Computed values

r2SCAN+rVV10 run on a free-standing (100) film of 6 cation layers cut from rutile (P42/mnm) SnO2, 2×1 cell, with 2 × (O replaced by NH) on each face per 30 Å² cell (remark: not checked against measurements; sensitive to the arrangement of H) finished: average bond length d of NH with 2 cation neighbors on the higher-vacuum-level side = 2.04 Å, atoms-in-molecules (AIM) charge averaged over NH species bonded to 2 cations on the face with the higher-lying vacuum level = -0.99 e, average bond length d of NH with 3 cation neighbors on the higher-vacuum-level side = 2.15 Å, atoms-in-molecules (AIM) charge averaged over NH species bonded to 3 cations on the face with the higher-lying vacuum level = -0.99 e, average bond length of 2-fold coordinated O at the surface with the higher vacuum level = 2.04 Å, average Bader charge of O bonded to 2 cations at the surface with the higher vacuum level = -1.25 e